DFT results

With optB88-vdW//rev-vdW-DF2, we obtain for the elementary step MoO₂Br₂* → MoO₂Br* + Br* on NH-covered Mo(110) with 7.1 preadsorbed NH per nm² (in-plane cell area 1.12 nm²) (remark: the same calculation in rev-vdW-DF2 missed its lab check on clean surfaces' barriers; the layer has a lower arrangement that the search missed; the layer rearranges into a higher form than its reference, and a lower one may exist; the search may have missed a lower arrangement of the layer) an energy of the transition state relative to the gas-phase reactant of -4.15 eV and an energy of the transition state less that on the clean surface, both relative to the gas of 0.97 eV. With RPBE//rev-vdW-DF2, we obtain for CH₃CH₂CH₃* → CH₃CH₂CH₂* + H* on Ru(101̄5) an energy of the transition state relative to the gas-phase reactant of 0.87 eV.